## BaLaPd2Sb2 (P-3m1)
hybrid DFT (HSE06) results
lowest optical phonon at the zone centre (negative if imaginary): 55.51 cm⁻¹

## AgCu2VSe4 (P-42m)
DFT (PBEsol) results
lowest optical phonon at the zone centre (negative if imaginary): 58.80 cm⁻¹

## Cs2Ca2AsSb (P4mm)
DFT (r2SCAN) results
lowest optical phonon at the zone centre (negative if imaginary): 38.58 cm⁻¹
mean lattice thermal conductivity at 300 K: 1.200 W/(m K)
lattice thermal conductivity across the c axis at 300 K: 1.530 W/(m K)
lattice thermal conductivity along the c axis at 300 K: 0.541 W/(m K)
mean lattice thermal conductivity at 300 K with a single isotope of each element: 1.215 W/(m K)

## ThSi2-type YSi2 (I41/amd), -3% uniaxial strain along [100]
DFT (PBEsol) results
lowest optical phonon at the zone centre (negative if imaginary): 97.78 cm⁻¹

## Cu3Ga2Al (P4/mmm)
DFT (PBEsol) results
lowest optical phonon at the zone centre (negative if imaginary): 89.26 cm⁻¹

## CdAlSiN3 (P2_1), (100) plane strained biaxially by -3%
SevenNet-0 (machine-learned potential) results
lowest optical phonon at the zone centre (negative if imaginary): 109.4 cm⁻¹

## Na2GeClBr3 (Immm)
DFT (PBEsol) results
lowest optical phonon at the zone centre (negative if imaginary): -83.26 cm⁻¹

## GeSbSe3 (R-3), ε_[1-100] = +1%, uniaxial
PET-OMat-S+D3(BJ) (machine-learned potential) results
lowest optical phonon at the zone centre (negative if imaginary): 34.81 cm⁻¹